Computed values

[PET-OMAD-S (machine-learned potential)] CrB-type SiSr (No. 63), (001) facet, 4.1 Å film: surface formation energy = 0.70 J/m2
[MACE-MPA-0 (machine-learned potential)] PdPtSi2 (No. 26), (010) facet, 18.3 Å film: surface formation energy = 1.75 J/m2
[SevenNet-l3i5 (machine-learned potential)] fergusonite YNbO4 (C2/c), (010) surface, 5.5 Å film: surface formation energy = 0.96 J/m2
[PBE] C16 Zr2Ni (I4/mcm), (101) surface, 10.2 Å film: surface formation energy = 1.74 J/m2
[PBEsol] GeSeSn2Te2 (No. 156), (11-20) facet, 8.5 Å film: surface formation energy = 0.32 J/m2
[PBE] fluorite-type H2La (No. 225), (110) facet, 4.0 Å film (remark: doubtful: it includes the strain energy of another functional's geometry): surface formation energy = 0.82 J/m2
[PBE] GaMnNi2 (No. 139), (100) facet, 3.8 Å film: surface formation energy = 1.67 J/m2
[MEAM (force field)] CaMg2 (P63/mmc), (10-10) surface, 16.2 Å film: surface formation energy = 0.69 J/m2
[PBE] TaW (Cmmm), (010) surface, 9.1 Å film (remark: doubtful: it includes the strain energy of another functional's geometry): surface formation energy = 2.73 J/m2
[PBEsol] CdHgTe3Zn (No. 44), (010) facet, 6.7 Å film: surface formation energy = 0.27 J/m2
[PBE] CoNiSi4 (P4/nmm), (100) surface, 7.6 Å film: surface formation energy = 1.45 J/m2
[PBE] CoZn (No. 194), (10-10) facet, 4.5 Å film: surface formation energy = 1.18 J/m2